Calculated properties

Crystal, Symmetry, System, Theory, Transverse wave speed cT in a polycrystalline solid [km s⁻¹], Elastic Debye temperature θD [K]
AuTa3, "Cmmm, No. 65", at 8 GPa, HSE12s, 1.891, 246.7